## RbCuCdTe2 (Pnma, #62), (100)-oriented surface
r2SCAN+rVV10 results
surface energy: 0.3 J/m2